Ca$_{2}$CdSb$_{2}$ (001) surface (space group Pnma, #62), thickness t = 8.7 Å / r2SCAN+rVV10 / theoretical energy gap 0.7 eV
Na$_{5}$HCl$_{4}$ (space group C2/m, #12) / HSE / theoretical energy gap 5.4 eV
MoRh$_{4}$Pt$_{4}$ (100) surface (space group I4/mmm, #139), thickness t = 16.3 Å / HSE / theoretical energy gap 0.0 eV
Sc$_{2}$Cu$_{2}$Al$_{2}$InSn (space group Cmmm, #65) / HSE / theoretical energy gap 0.0 eV
Ta$_{2}$NbMo$_{3}$ (110) surface (space group P4/mmm, #123), thickness t = 9.0 Å / HISS / theoretical energy gap 0.0 eV
Ti$_{2}$Ni$_{3}$Si$_{4}$ (110) surface (space group Cmce, #64), thickness t = 7.0 Å / BEEF-vdW / theoretical energy gap 0.0 eV
gamma-Mg$_{2}$GeO$_{4}$ / HSE / theoretical energy gap 5.1 eV; vs measured: Mg2GeO4 (spinel, Fd-3m): optical gap = 5.1 eV (film, spectroscopic ellipsometry)
Nb$_{4}$Ru$_{5}$Ir (001) surface (space group P$\bar{1}$, #2), thickness t = 12.2 Å / HSE / theoretical energy gap 0.0 eV
GaAl$_{4}$As$_{3}$Sb$_{2}$ (100) surface (space group I$\bar{4}$m2, #119), thickness t = 8.3 Å / HSE / theoretical energy gap 1.4 eV
Al$_{2}$O$_{3}$ (001) surface (space group P2$_{1}$/c, #14), thickness t = 10.1 Å / HSE / theoretical energy gap 4.2 eV; vs measured: bulk Al2O3 (phase not stated): band gap = 9.1 eV (single crystal, from linear temperature dependence to 0 K, VUV reflectance)
Ce$_{2}$Pd$_{2}$Cd (100) surface (space group P4/mbm, #127), thickness t = 11.5 Å / GGA-PBEsol / theoretical energy gap 0.0 eV
YbPdPb (10$\bar{1}$0) surface (space group P$\bar{6}$2m, #189), thickness t = 6.8 Å / GGA-PBEsol / theoretical energy gap 0.0 eV